First-principles data

r²SCAN+rVV10 run on one Ne atom on free-standing monolayer h-BN with a four-atom hole (one N and its three neighbours) whose 6 rim atoms each carry one H, at the transition state for passing through (remark: within the noise) finished: imaginary vibrational frequency along the pathway with the membrane atoms frozen = 78 1/cm
LDA run on TiO2 in its anatase form, (100) film at -0.5% biaxial strain, space group Imma, the ideal anatase cell's axes (remark: the same calculation in r2SCAN+rVV10 missed its lab check; r2SCAN+rVV10 missed a lab check of how strain shifts anatase's soft mode) finished: soft-mode frequency ωs in the a direction = 229 1/cm, polar soft-mode frequency ωSM along b = 250 1/cm, soft-mode wavenumber along c = 352 1/cm, Δε_soft/ε_ion along a = 0.78, fraction of the b-axis ionic permittivity due to the soft mode = 0.72, relative weight of the soft mode in the phonon part of the permittivity (E ∥ c) = 1
r²SCAN+rVV10 run on one Nb atom on suspended single-layer h-BN with a 21.8° tilt GB made of 5-7 rings, B-B bonded, where the adatom comes to rest after approaching the upper face finished: Bader charge on the Nb atom = 0.45 e, Hirshfeld atomic spin moment, Nb = 3.91 μ_B, spin moment of the whole cell (N↑ − N↓) = 5 μ_B, shortest Nb–N interatomic distance = 2.33 angstrom, shortest Nb–B interatomic distance = 2.63 angstrom
harmonic transition-state theory on rev-vdW-DF2 run on splitting of chemisorbed CH2C into adsorbed CHC and a hydrogen adatom on Al-terminated θ-CuAl2(001) (remark: this method missed its lab check on barriers) finished: log10 of the forward rate constant in s⁻¹ at 200 °C = -0.3, log10 of the forward rate constant in s⁻¹ at 300 °C = 2.0, log10 of the forward rate constant in s⁻¹ at 400 °C = 3.7
DD-PBE0 on HSE06 geometries run on hafnium zirconium oxide (HfZrO4) (Pc), O-site vacancy neighboring a Zr-site vacancy, polar orthorhombic phase, Hf and Zr in alternate (001) planes, charge -1, spin 1/2, on the O site with 1 Hf and 2 Zr at a mean 2.11 Å, about C1 symmetry, nucleus: Zr with 8 O at 2.04 to 2.73 Å, 2.73 Å from the atom with the most spin (remark: this charge is never the stable one) finished: quadrupolar coupling constant of ⁹¹Zr = -23.2 MHz, net spin within the atom's Voronoi cell = -0.008 electrons
ωB97M-V//ωB97X-D3(BJ) run on the gas-phase dissociation GaMe(tBu)⁺ → Ga(tBu) + CH3⁺ (remark: not checked against measurements) finished: dissociation energy D_0 = 5.46 eV
transition-state theory on r²SCAN+rVV10 run on amorphous Al2O3 with 7.2 OH per nm², ethanethiol adsorbed, 1.11 nm² cell (remark: not checked against measurements; one patch of a glass that a learned potential made; the slab has a lower form) finished: Arrhenius activation energy for molecular desorption (250 °C) = 0.73 eV, log10 of the prefactor of molecular desorption in s⁻¹ at 250 °C = 17.0, log10 of the rate coefficient for molecular desorption in s⁻¹ at 150 °C = 8.3, log10 of the rate coefficient for molecular desorption in s⁻¹ at 250 °C = 10.0, log10 of the rate coefficient for molecular desorption in s⁻¹ at 350 °C = 11.1, log10 of the rate coefficient for molecular desorption in s⁻¹ at 450 °C = 11.9
r2SCAN run on Si, substitutional Te dopant neighboring a C interstitial defect, charge +2, C1 symmetry, local vibrational mode: the 5th highest of 5, mostly of atoms other than the defect's C finished: Δω_harm (¹²C→¹³C at defect C) = -0.7 1/cm
ωB97M-V//ωB97X-D3(BJ) run on the reactant complex of the gas-phase reaction MoF6 + cyclo[NHSiH2NHSiH2] → Mo(NHSiH2NHSiH2F)F5, singlet; second reactant: a molecular model of a silazane ring of two Si; surface modeled: silicon nitride (remark: not checked against measurements; a structure keeps a stray imaginary mode) finished: enthalpy relative to the separated reactants at 298 K = -36.4 kJ mol⁻¹
ωB97M-V//ωB97X-D3(BJ) run on gas-phase dissociative electron attachment e⁻ + TiCl(OMe)2 → TiCl(OMe) + OCH3⁻ (remark: not checked against measurements) finished: thermodynamic threshold energy at 0 K = 3.04 eV
B2GP-PLYP-D3(BJ)//ωB97X-D3(BJ) run on gas-phase dissociative ionization e⁻ + TaCpCl4 → TaCl4 + Cp⁺ + 2 e⁻ (remark: not checked against measurements) finished: thermodynamic threshold energy at 0 K = 11.39 eV
PBE0-D3(BJ)/SMD//B3LYP-D4 with 12 explicit outer waters run on ligand exchange in water (C2H8N2 + [Co(H2O)6]³⁺ ⇌ [Co(C2H8N2)(H2O)4]³⁺ + 2 H2O), ligand, in any protonation state: ethylenediamine (remark: the same calculation in ωB97M-V/SMD missed its lab check; the method's mean absolute error on like measurements is 2.2 log units; a structure keeps a stray imaginary mode) finished: log10 K_assoc at T = 25 °C = 23.4